Calculated properties

compound & space group & case & method & result & experimental value \\
\hline
thallium strontium oxide Tl2SrO4 & No. 62 & - & r2SCAN & density 9.15 g/cm^3; signed distance to the hull of all other phases (positive above) -32 meV/atom; cohesive energy per atom 3.96 eV per atom & - \\
scandium aluminum oxide Sc3AlO6 & No. 146 & - & r2SCAN & density 3.97 g/cm^3; signed distance to the hull of all other phases (positive above) 69 meV/atom; cohesive energy per atom 6.92 eV per atom & - \\
Li12Fe4TaO32H4P7 & No. 1 & - & r2SCAN+U & density 3.45 g/cm^3; signed distance to the hull of all other phases (positive above) 66 meV/atom & - \\
Sr15HgCo8Nb8O48 & I-4 & - & r2SCAN+U & density 6.21 g/cm^3; signed distance to the hull of all other phases (positive above) 19 meV/atom & - \\
molybdenum cobalt silicide Mo11CoSi24 & No. 1 & - & r2SCAN & density 6.24 g/cm^3; signed distance to the hull of all other phases (positive above) 92 meV/atom; cohesive energy per atom 5.34 eV per atom & - \\
Nd-Pd-Zn compound NdPdZn & No. 189 & - & r2SCAN & density 8.40 g/cm^3; signed distance to the hull of all other phases (positive above) 12 meV/atom; D(EF) 0.63 per eV per atom & - \\
barium bismuth ruthenium oxide Ba3Bi2RuO9 & No. 2 & - & r2SCAN+rVV10 & density 7.68 g/cm^3; signed distance to the hull of all other phases (positive above) 2 meV/atom; cohesive energy per atom 5.04 eV per atom & - \\
lanthanum bismuth oxide La4Bi2O & No. 63 & treated as non-magnetic & r2SCAN+rVV10 & density 7.93 g/cm^3; cohesive energy per atom 5.19 eV per atom; D(EF) 1.174 per eV per atom & - \\
Fe-Co-Ga compound Fe4CoGa & No. 123 & - & r2SCAN & density 8.17 g/cm^3; signed distance to the hull of all other phases (positive above) 80 meV/atom; cohesive energy per atom 4.45 eV per atom; D(EF) 0.54 per eV per atom & - \\
Hf-Co-Ga compound Hf3Co8Ga & No. 160 & - & r2SCAN & density 11.25 g/cm^3; signed distance to the hull of all other phases (positive above) 58 meV/atom; cohesive energy per atom 5.23 eV per atom; D(EF) 0.87 per eV per atom & - \\
Fe2B2O5 (iron pyroborate) & No. 2 & - & r2SCAN+U & density 3.88 g/cm^3; signed distance to the hull of all other phases (positive above) 8 meV/atom & - \\
tungsten iron boride WFeB & No. 62 & - & r2SCAN & density 13.25 g/cm^3; signed distance to the hull of all other phases (positive above) 14 meV/atom; cohesive energy per atom 6.58 eV per atom; D(EF) 0.57 per eV per atom & - \\
AuSbS & No. 62 & - & r2SCAN & density 7.37 g/cm^3; signed distance to the hull of all other phases (positive above) 190 meV/atom; cohesive energy per atom 2.96 eV per atom; D(EF) 0.06 per eV per atom & - \\
LiIn7Te4Se16 & I-4 & - & r2SCAN+rVV10 & density 5.50 g/cm^3; signed distance to the hull of all other phases (positive above) 57 meV/atom; cohesive energy per atom 3.08 eV per atom; D(EF) 0.26 per eV per atom & - \\
titanium phosphide Ti5P3 & No. 193 & - & r2SCAN & density 4.77 g/cm^3; signed distance to the hull of all other phases (positive above) 33 meV/atom; cohesive energy per atom 5.40 eV per atom; D(EF) 0.87 per eV per atom & density = 4.82 g/cm³ (X-ray) \\
calcium cadmium zirconium oxide Ca23CdZr4O32 & No. 65 & - & r2SCAN0 & density 3.70 g/cm^3; signed distance to the hull of all other phases (positive above) 19 meV/atom & - \\
Ca-La-Sn compound CaLa5Sn3 & No. 62 & - & r2SCAN & density 5.78 g/cm^3; signed distance to the hull of all other phases (positive above) 33 meV/atom; cohesive energy per atom 4.22 eV per atom; D(EF) 0.46 per eV per atom & - \\
CrZr36Ge17N18 & No. 187 & - & r2SCAN & density 7.00 g/cm^3; signed distance to the hull of all other phases (positive above) 160 meV/atom; cohesive energy per atom 6.26 eV per atom; D(EF) 0.42 per eV per atom & - \\
zirconium cobalt phosphide ZrCoP & No. 62 & - & PBEsol & density 7.41 g/cm^3; signed distance to the hull of all other phases (positive above) -103 meV/atom; D(EF) 0.15 per eV per atom & - \\
Ag8Zn3Sc4ZrF28 & P1 & - & r2SCAN & density 5.02 g/cm^3; signed distance to the hull of all other phases (positive above) 72 meV/atom; cohesive energy per atom 4.48 eV per atom & - \\
TiBe & Pm-3m & - & r2SCAN & density 3.76 g/cm^3; cohesive energy per atom 4.40 eV per atom; D(EF) 0.239 per eV per atom & - \\
TbTiO3Cl & C2/m & - & r2SCAN & density 5.35 g/cm^3; signed distance to the hull of all other phases (positive above) -24 meV/atom & - \\
Ag2GeTeS2 & No. 9 & - & r2SCAN+rVV10 & density 5.55 g/cm^3; cohesive energy per atom 3.39 eV per atom & - \\
InSbTe3 & R3m & - & r2SCAN+rVV10 & density 6.38 g/cm^3; signed distance to the hull of all other phases (positive above) 14 meV/atom; cohesive energy per atom 2.83 eV per atom & - \\